Computed values

[MACE-MPA-0 (machine-learned potential)] trigonal Ti₃CoPt₂Si₃ (P3m1, No. 156): mean atomic volume = 16 Å³ per atom
[rev-vdW-DF2] tetragonal GeSnO₂Br₂ (P4mm, No. 99): mean atomic volume = 18 Å³ per atom